Simulation summary

| Crystal | Space group | System | Method | Remark | Result |
|---|---|---|---|---|---|
| zinc-blende mercuric selenide | F4̄3m | magnesium atom occupying a mercury lattice site, 1 in 16 | HISS+SOC | - | calculated gap between filled and empty levels 0.193 eV |
| Ga₂PtZr₂ | P4/mbm | vanadium atom occupying a zirconium lattice site, 1 in 12 | DFT-PBEsol | - | density of states within about 0.4 eV of the Fermi level 0.470 states/eV per atom; spin polarisation near the Fermi level 3.03 %; largest spin moment on one atom 1.192 μB |
| MoScO₂ | R3̄m | - | r2SCAN+rVV10 | - | volume 12.5 Å³/atom |
| dirubidium tetrachlorochromate | I4/mmm | (100)-oriented surface, 9.9 Å film | HSE12s | doubtful | calculated band gap 1.65 eV |
| JBW-type silicon dioxide | - | neutral oxygen vacancy (site 1 of 4), 36-atom cell, Si-rich | MACE-MPA-0 (machine-learned potential) | - | defect formation energy 1.99 eV |
| Zr₄LaSe₈ | R3̄m | bromine atom occupying a selenium lattice site (3-fold site), 1 in 16 | vdW-DF-cx | doubtful: it includes the strain energy of another functional's geometry | substitution energy -0.22 eV |
| PtMo₂Ti₃ | P4/mmm | - | DFT-PBEsol | - | elastic constant C33 307.9 GPa; elastic constant C44 32.91 GPa; Poisson's ratio (Hill average) 0.397; longitudinal speed of sound in a polycrystal 5.142 km/s; transverse speed of sound in a polycrystal 2.121 km/s; elastic Debye temperature 288.0 K |
| Pd₂YSi₂ | I4/mmm | platinum atom occupying a palladium lattice site, 25% Pt | DFT-r2SCAN | - | lattice constant a 4.140 Å; lattice constant c 9.912 Å; mean distance from the doped site to its 4 nearest neighbours 2.450 Å; change in volume per atom 0.122 % |
| Cu₃Pt | R3̄m | zinc atom occupying a copper lattice site (site 2 of 4), 4.17% Zn | DFT-r2SCAN | - | lattice constant a 2.660 Å; lattice constant c 49.96 Å; mean distance from the doped site to its 12 nearest neighbours 2.597 Å; change in volume per atom 0.342 % |
| B19 IrW | - | (110)-oriented surface, 10.5 Å film | DFT-PBEsol | - | work function 4.66 eV |
| TiSi₃O₈ | P3 | - | DFT-r2SCAN | - | lattice constant a 5.196 Å; lattice constant c 8.887 Å |
| B11 AuTi | - | - | PBEsol+DMFT | - | largest lasting moment of a d shell in the paramagnet 0.104 μB; largest instantaneous moment of a d shell 1.658 μB |
| BaHfSe3 | Cmcm | (001) surface, 10.4 Å film | MACE-MPA-0 (machine-learned potential) | - | surface energy 0.30 J/m2 |
| Mn3Pt2Ni5 | Pmmm | (110) surface, 4.2 Å film | DFT-r2SCAN | - | work function 4.75 eV |
| PtSTe | Cm | - | DFT (LDA) | doubtful: it includes the strain energy of another functional's geometry | energy of formation -0.40 eV/atom |
| Sc2InAl2N5 | I4mm | Y substituting for Sc (site 2 of 2), 1 in 10 | DFT-r2SCAN | doubtful: the cells may differ in a second way, such as a distortion that only some of them made, so their differences needn't come from the stated change | lattice constant a 3.165 Å; lattice constant c 21.80 Å; mean distance from the doped site to its 6 nearest neighbours 2.327 Å; change in volume per atom 2.818 % |
| Hf3Ti2N5 | I4/mmm | - | DFT-HSE06 | - | density of states within about 0.4 eV of the Fermi level 0.330 states/eV per atom |
| magnesium tetraboride | Pnma | nitrogen atom occupying a boron lattice site (4-fold site), 1 in 32 | DFT-PBEsol | - | calculated widest gap near the Fermi level 0.407 eV; calculated gap between filled and empty levels 0.407 eV |
| Al₄CuPdY₂ | Amm2 | (010)-oriented surface, 10.6 Å film | DFT-r2SCAN | - | surface energy 1.58 J/m2 |
| In₅Al₃Pd₂Ce | Cm | - | DFT-r2SCAN | - | density of states within about 0.4 eV of the Fermi level 0.415 states/eV per atom; spin polarisation near the Fermi level 37.62 %; largest spin moment on one atom 1.053 μB |
| lanthanum stannate | Fd3̄m | strontium atom occupying a lanthanum lattice site, 1 in 8 | HISS | doubtful | net spin moment of the cell 1 μB |
| AlIn₆As₄Sb₃ | R3m | neutral arsenic vacancy (site 1 of 4), 42-atom cell, from the pure elements | DFT-PBEsol | doubtful: it relaxed to a cell whose proportions differ from the given one's by over 8% | defect formation energy 1.94 eV |
| AuMoTi₂ | P4/mmm | (110)-oriented surface, 11.3 Å film | DFT-r2SCAN | - | density of states within about 0.2 eV of the Fermi level 0.816 states/eV per atom |
| 14H polytype of lead(II) iodide | - | 2D slab, 4 layers | r2SCAN+rVV10 | doubtful | height between the outermost atoms 24.82 Å; mean spacing of the layers 7.020 Å |